Simulation summary

Compound	Case	Method	Cr–Cl bond length (avg.) [angstrom]	Mean bond length ⟨Cr–OH⟩ [angstrom]	⟨r(Cr–OH2)⟩ [angstrom]	Total number of HBs donated to the outer solvating waters	Count of accepted hydrogen bonds from outer-sphere water
CrCl4(OH)(H2O)²⁻ ion in water solution	octahedral, S = 3/2	B3LYP-D4/C-PCM with 12 explicit outer waters	2.414	1.936	2.045	2	8